DFT results

HSE gives MgBe3O4 (Pmn21) a formation enthalpy of -2.78 eV/atom. r²SCAN predicts that LiCuAlBS₄ (Pc, #7) has a formation enthalpy of -0.94 eV/atom. r²SCAN+rVV10 predicts that W₄Sb₃As₃Te₂Se₆ (P3, #143) has a formation enthalpy of -0.28 eV/atom. r²SCAN gives BaMoF₆ (P1̄, #2) a formation enthalpy of -3.34 eV/atom.